Calculated properties

An In atom (bonded to 6 O; 3.65 Å from the defect) at interstitial H (charge -1; as a hydroxyl; nearest metals Zn at 2.3 Å, Zn at 2.5 Å, Zn at 2.6 Å, In at 2.7 Å and Zn at 3.0 Å) in amorphous In-Zn oxide (In:Zn = 1:3) was studied in LAK on r²SCAN geometries (remark: such values missed their lab check, which had only other elements; a learned potential made the glass; it may ionize in a larger cell; metals trap two of the electrons, and in HSE06 such forms are almost never as stable as charge +1), where its C_Q(¹¹⁵In) equals 187 MHz.